## Ge1 Si1 Ta1 Ti1 in #8, applied [001]–[010] shear of +1.8%
DFT-PBE results
mean distance to the nearest neighbour: 2.590 Å
shortest distance from Si to its first shell of neighbours: 2.553 Å
longest distance from Si to its first shell of neighbours: 2.834 Å

## Br10 K3 O1 Re2 in #139, uniaxially strained by -3% along [001], zero transverse strain
DFT-PBEsol results
mean distance to the nearest neighbour: 2.553 Å
shortest distance from O to its first shell of neighbours: 1.830 Å
longest distance from O to its first shell of neighbours: 1.830 Å